Calculated properties

In experiments on Rh2MnGe (Fm-3m), the saturation moment per atom is 1.07 μB (L2_1). With optB88-vdW, we obtain for Heusler Rh2MnGe (Fm-3m) (remark: in its own antiferromagnetic order) a net magnetic moment of 0.00 μB per atom. Calculations on h-HoMnO₃ with PBE0 (remark: 4f moments left out) yield a net magnetic moment of 0.27 μB per atom. With RPBE, we obtain for La4Cu6MnS10 (P-1) (remark: in its own antiferromagnetic order) a net magnetic moment of 0.00 μB per atom. Calculations on D022 TaPd3 (I4/mmm) with vdW-DF2 yield a net magnetic moment of 0.00 μB per atom. Calculations on C15 HfCo₂ (Fd3̄m) with HSE06+D3 yield a net magnetic moment of 0.70 μB per atom. With BEEF-vdW, we obtain for tolbachite (CuCl₂) (remark: in its own antiferromagnetic order) a net magnetic moment of 0.00 μB per atom. Calculations on AuCu3-type LuPt₃ with B3LYP yield a net magnetic moment of 0.00 μB per atom. With r2SCAN0, we obtain for MnGa₄ (Im3̄m) (remark: in its own antiferromagnetic order) a net magnetic moment of 0.00 μB per atom.